| Formula | Case | Theory | Remark | Bi 4f core-level binding energy shift relative to substitutional Bi on the Si site in charge state +1 [eV] |
|---|---|---|---|---|
| c-silicon | antimony-bismuth pair (SbSi–BiSi), charge 0, atom: Bi with 3 Si at 2.64 to 2.65 Å and 1 Sb at 3.14 Å, part of the defect | PBEsol ΔSCF on r²SCAN geometries | such values missed their lab check, which had only other elements; one k-point can split like atoms by about 0.3 eV; the frozen core may make Bi's shifts too large | -0.84 |